First-principles data

| crystal | system | functional | remark | Ni 2p3/2 binding energy shift relative to the substrate peak [eV] | initial-state contribution to the Ni 2p3/2 core-level shift relative to the substrate peak [eV] | final-state (screening) contribution to the Ni 2p3/2 binding energy shift from the substrate line [eV] |
|---|---|---|---|---|---|---|
| bare NiSi(010), in the setting Pnma, whose b is the shortest axis | surface Ni atom (bonded to 4 Si, and to Cl of the adsorbate; 0.2 Å above the adsorbate-free surface's top heavy atom) beside reacted AlMe2Cl (split into CH3AlCl (on Ni and Si) and CH3 (on Si)), coverage 0.89 per nm² | r2SCAN ΔSCF on r2SCAN+rVV10 geometries | its lab check passed, but had no case like this; the thin slab distorts; the surface is metastable, as it has a lower form; other products may be lower | -0.94 | -0.88 | -0.06 |